Calculated properties

formula, system, theory, remark, XPS chemical shift of Ti 2p3/2 from the substrate component [eV]
clean (100) surface of TiN, "surface Ti atom (bonded to 5 N, and to Si of the adsorbate; 0.1 Å below the adsorbate-free surface's top heavy atom) beside reacted SiCl4 (split into Cl3Si (on Ti) and Cl (on Ti)), adsorbate coverage of 0.86 per nm²", PBEsol ΔSCF on r²SCAN+rVV10 geometries, "its lab check passed, but had no case like this; other products may be lower", -0.02
clean C54-TiSi₂(001) slab, "surface Ti atom (bonded to 8 Si, and to F of the adsorbate; 0.1 Å above the adsorbate-free surface's top heavy atom; one of 2 alike) beside reacted F2 (split into 2 × F (on Ti)), adsorbate coverage of 0.64 per nm²", RPBE ΔSCF on r²SCAN+rVV10 geometries, "its lab check passed, but had no case like this; the thin slab distorts; the surface is metastable, as it has a lower form; other products may be lower", 1.09
clean anatase-TiO₂(101) slab, "surface Ti atom (bonded to 5 O, and to Cl of the adsorbate; 0.7 Å below the adsorbate-free surface's top heavy atom; one of 3 alike) beside the adsorbed product of the step MoO2Cl* → MoO2* + Cl* (earlier: MoO2Cl2 dissociates at its bond to Cl), adsorbate coverage of 0.86 per nm²", HSE06 ΔSCF on r²SCAN+rVV10 geometries, "its lab check passed, but had no case like this; the product may have lower forms; less sure for a transition metal in a compound", 0.09